We ran hybrid DFT (HSE06) on CsCl-type YSb (space group Pm3̄m, no. 221) (remark: doubtful: it includes the strain energy of another functional's geometry) and found that its formation energy is -0.96 eV per atom. In the lab, YSb (NaCl type, Fm-3m) shows a formation enthalpy of -50 kcal/mol.
When Y2AsSb (space group P4/mmm) is calculated with SevenNet-0 (machine-learned potential), the formation energy is -1.31 eV per atom.